First-principles data

At the DFT-PBEsol level, an isolated Rh adatom on Rh(111) with 0.25 ML of Bi substituted into the surface layer (remark: the added element's arrangement is assumed) shows a shortest distance to an Rh atom at the transition state of the lowest-barrier hop of 2.34 angstrom, an adatom height at the transition state of the easiest hop, relative to the clean surface's outermost atom of 1.32 angstrom, a q_Bader(TS), lowest-barrier hop of -0.15 e and an adatom spin moment magnitude (Hirshfeld) at the lowest-barrier hopping saddle point of 0.00 Bohr magnetons.